We ran optB88-vdW on Mg4NiZn [Fmmm] and found that its density of states within about 0.4 eV of the Fermi level is 0.410 states/eV per atom. We ran r²SCAN on O(C) (next to 6 Zr) in ZrTaCSn [P-3m1] (substituted fraction x = 1/8) and found that its density of states within about 0.4 eV of the Fermi level is 0.395 states/eV per atom. When yttrium disilicide [P6/mmm] is calculated with r²SCAN+D3(BJ)-ATM, the density of states within about 0.4 eV of the Fermi level is 0.510 states/eV per atom. We ran OFR2 on P(Si) (site 4 of 5) in Mo2Si5C7 [R3m] (20% P substitution) and found that its density of states within about 0.4 eV of the Fermi level is 0.279 states/eV per atom. We ran vdW-DF-cx on neutral Va(Rh) in Sc3Rh2Al [P4/mmm] (24-site supercell) and found that its density of states within about 0.4 eV of the Fermi level is 0.614 states/eV per atom. We ran r²SCAN on Li(Pd) (next to 10 Pd and 2 Sn) in Pd5Sn [R32] (substituted fraction x = 1/20) and found that its density of states within about 0.4 eV of the Fermi level is 0.621 states/eV per atom. When neutral Ag(i) in Ag7Cu2 [C2/m] (36-site supercell) is calculated with PBEsol, the density of states within about 0.4 eV of the Fermi level is 0.261 states/eV per atom. We ran OFR2 on Au5Ag [Amm2] and found that its density of states within about 0.4 eV of the Fermi level is 0.305 states/eV per atom. We ran r²SCAN on neutral Al(Ru) in MnRuNiAl [F-43m] (32-site supercell) and found that its density of states within about 0.4 eV of the Fermi level is 0.431 states/eV per atom, its spin polarisation near the Fermi level is 68.86 %, its net spin moment of the cell is 33.09 μB and its largest spin moment on one atom is 3.559 μB. We ran PBEsol on Y3PtPd2In3 [P31m] and found that its density of states within about 0.4 eV of the Fermi level is 0.638 states/eV per atom. We ran r²SCAN-L on Al(Co) (site 1 of 3) in RhCo7 [P-6m2] (substituted fraction x = 1/21) and found that its density of states within about 0.4 eV of the Fermi level is 0.952 states/eV per atom, its spin polarisation near the Fermi level is -49.69 %, its net spin moment of the cell is 33.84 μB and its largest spin moment on one atom is 1.699 μB. When Zr3Ir2NiZnAl2 [Cm] is calculated with r²SCAN+SOC, the density of states within about 0.4 eV of the Fermi level is 0.539 states/eV per atom. We ran BEEF-vdW on Ca2Pd6As3 [P31m] and found that its density of states within about 0.4 eV of the Fermi level is 0.368 states/eV per atom. When Mo substituting for Ta in TaNb2Al [P4/mmm] (1 in 8) is calculated with r²SCAN+rVV10, the density of states within about 0.4 eV of the Fermi level is 0.651 states/eV per atom. We ran PBEsol on NbMoRuC [P-6m2] and found that its density of states within about 0.4 eV of the Fermi level is 0.608 states/eV per atom. When Cr(W) in hexagonal tungsten monocarbide [P-6m2] (substituted fraction x = 1/18) is calculated with r²SCAN, the density of states within about 0.4 eV of the Fermi level is 0.160 states/eV per atom. When C(O) in Mg2VO4 [Fd-3m] (substituted fraction x = 1/16) is calculated with r²SCAN, the density of states within about 0.4 eV of the Fermi level is 0.201 states/eV per atom, the spin polarisation near the Fermi level is 65.46 %, the net spin moment of the cell is 2 μB and the largest spin moment on one atom is 0.799 μB. When In(Mg) in MgLa2Ir3Ge4 [P-4m2] (substituted fraction x = 1/4) is calculated with BEEF-vdW, the density of states within about 0.4 eV of the Fermi level is 0.605 states/eV per atom. We ran HSE12 on Mg(Zn) in YSc2Zn [P4/mmm] (substituted fraction x = 1/8) and found that its density of states within about 0.4 eV of the Fermi level is 0.726 states/eV per atom. When Pd(Ni) in Co2NiB [C2] (substituted fraction x = 1/8) is calculated with r²SCAN, the density of states within about 0.4 eV of the Fermi level is 0.695 states/eV per atom, the spin polarisation near the Fermi level is -49.95 %, the net spin moment of the cell is 26.73 μB and the largest spin moment on one atom is 1.878 μB. When Zr(Mo) in molybdenum [Im-3m] (substituted fraction x = 1/32) is calculated with r²SCAN+D3(BJ), the density of states within about 0.4 eV of the Fermi level is 0.588 states/eV per atom. When Zr(Hf) (site 1 of 2) in CaHf4S8 [R-3m] (substituted fraction x = 1/8) is calculated with r²SCAN+rVV10, the density of states within about 0.4 eV of the Fermi level is 0.310 states/eV per atom. We ran r²SCAN on ordered Mo0.125W0.875N [Imm2] and found that its density of states within about 0.4 eV of the Fermi level is 0.315 states/eV per atom and its energy of mixing from MoN and WN in the P63/mmc structure is 7.092 meV/atom. When Ca(Sr) in SrPd2InSi [P4/nmm] (12.5% Ca substitution) is calculated with MS-B86bl, the density of states within about 0.4 eV of the Fermi level is 0.498 states/eV per atom.